[r2SCAN meta-GGA] Nb₆AsSeS₆ (space group No. 6): density = 5.33 g/cm³, energy above competing phases = 28 meV/atom, cohesive energy = 5.59 eV/atom, states at Fermi level = 0.38 per eV per atom
[r2SCAN meta-GGA] Sc₂HfCo₄Ge₂Si₂ (space group No. 71): volume = 14 Å³ per atom
[r2SCAN meta-GGA] MgZnAlO₂(BO₃) (space group No. 55): density = 4.22 g/cm³, energy above competing phases = 42 meV/atom, cohesive energy = 5.71 eV/atom
[HSE06 hybrid DFT] Dy3Sc2Ga3O12 (space group I41/acd) (remark: 4f levels left out): calculated band gap = 5.6 eV
[HSE06 hybrid DFT] Pr₂OBr₂ (space group No. 115) (remark: 4f levels left out): calculated band gap = 0.7 eV
[r2SCAN meta-GGA] CaPd₃N (110) (space group No. 221): work function = 3.4 eV
[r2SCAN meta-GGA] ordered Hf₁.₅Zr₁.₅W₂N₃S₄Br₂F (space group No. 146): volume = 19 Å³ per atom
[r2SCAN meta-GGA] tricopper antimonide (space group No. 14): density = 7.67 g/cm³, energy above competing phases = 71 meV/atom, cohesive energy = 3.49 eV/atom, states at Fermi level = 0.35 per eV per atom
[r2SCAN+rVV10] thallium magnesium fluoride (space group No. 227): density = 6.45 g/cm³, energy above competing phases = 52 meV/atom, cohesive energy = 4.41 eV/atom
[r2SCAN meta-GGA] ordered Ba₀.₂Sr₀.₈Sc₂Zr₂Sb₂S (space group No. 87): shear modulus = 37 GPa, Young's modulus = 95 GPa
[r2SCAN meta-GGA] HfTi2Hg4 (space group I4/mmm): shear modulus = 39 GPa, Young's modulus = 103 GPa
[DFT (PBEsol)] Sc2InN (space group P63/mmc), (10-10) surface: work function = 3.5 eV